formula; functional; remark; result
Ga₀.₁Sn₀.₀₈Te₀.₅S₀.₃₂ glass; r2SCAN with HSE06's shift; a learned potential made the glass; index of refraction at 1550 nm 3.958
amorphous Al54K25Si16Sr5 oxide; r2SCAN with HSE06's shift; a learned potential made the glass; "theoretical E_Tauc 5.41 eV; index of refraction at 633 nm 1.546"
In₀.₁₇Ag₀.₀₅As₀.₂₁Se₀.₅₇ glass; DFT (r2SCAN); a learned potential made the glass; static dielectric constant 16.8
Al₀.₆₇W₀.₃₃O₁.₉₉₅ glass; r2SCAN+rVV10; a learned potential made the glass; "material density 4.734 g/cm^3; elastic modulus 94.2 GPa; average number of nearest neighbors per cation 4.73; average bond length 1.809 Å; E_form -2.78 eV atom⁻¹"
amorphous Hf86La14 oxide; r2SCAN+rVV10; a learned potential made the glass; "material density 8.985 g/cm^3; elastic modulus 141 GPa; average number of nearest neighbors per cation 6.53; average bond length 2.167 Å; E_form -3.76 eV atom⁻¹"
Ta₀.₃₇Hf₀.₃₅Al₀.₂₈O₂.₀₄₅ glass; r2SCAN with HSE06's shift; a learned potential made the glass; "theoretical E_Tauc 4.89 eV; index of refraction at 633 nm 2.022"
amorphous Ge20S42Te38; r2SCAN with HSE06's shift; a learned potential made the glass; index of refraction at 1550 nm 2.955
Sn₀.₆₃In₀.₂₉Ga₀.₀₈O₁.₈₁ glass; r2SCAN+rVV10; a learned potential made the glass; "material density 6.638 g/cm^3; elastic modulus 125 GPa; average number of nearest neighbors per cation 5.75; average bond length 2.084 Å; E_form -1.78 eV atom⁻¹"